Computed values

When a (112̄2) slab of vanadium disilicide (VSi₂) [P6₂22, no. 180] (outer planes as cut: VSi2/VSi2/VSi/Si at depths of 0.0/0.3/0.6/0.7 Å) is calculated with r2SCAN+rVV10//rev-vdW-DF2 (remark: not checked against measurements), the work function is 4.66 eV. Measurements on VSi2 (P6222) find a work function of 3.2 eV (298 K).

When a sodium interstitial in ordered Ge₀.₂₅Si₀.₇₅ [P4̄m2, no. 115] (ordered alloy, elemental reference states for all atomic chemical potentials) is calculated with rev-vdW-DF2 with HSE06 band edges (remark: a lower state may be missing; not checked against measurements), the ΔH_f (E_F = E_VBM + E_g/2) is 1.43 eV and the ground-state defect charge for E_F − E_V = E_g/2 is 1 e.

When a Zn atom (bonded to 4 O; 3.49 Å from the defect) at interstitial H (charge +1; as a hydroxyl; nearest metals Zn at 2.5 Å, Zn at 2.5 Å, Zn at 2.5 Å, Zn at 2.6 Å and Zn at 2.7 Å) in amorphous In-Zn-O with In:Zn = 1:5 is calculated with DFT (r2SCAN) (remark: such values missed their lab check; a learned potential made the glass), the ⁶⁷Zn NMR quadrupolar coupling parameter C_Q is -20.0 MHz and the quadrupolar asymmetry parameter η_Q is 0.69.

We ran a collision-limit estimate on r2SCAN-D4//PBE0-D3(BJ) on the gas-phase reaction WO(NEtMe)4 → WO(NEtMe)3 + NEtMe (remark: not checked against measurements) and found that its log10 k_∞ (s⁻¹), upper bound, 200 °C is -3.5, its log10 k_∞ (s⁻¹), upper bound, 300 °C is 0.9 and its log10 k_∞ (s⁻¹), upper bound, 400 °C is 4.1.